Compound & Case & Method & Remark & Shortest H-Mo distance (adsorbate H, surface Mo) [Å] \\
\hline
H adatom on Mo(321) precovered with 9.0 C atoms per nm² & surface cell area 1.11 nm² & rev-vdW-DF2 & the surface itself rearranges; the search may have missed a lower arrangement of the layer; may include a further rebuilding of the surface & 1.89 \\